DFT results

[PBE+D3] magnesia: mh* (harmonic average over directions) = 0.861 m0
[HSE06@PBE] In2GaAlN4 (P3m1, #156), +0.5% equibiaxial strain in (11-20): theoretical minimum direct band gap = 1.468 eV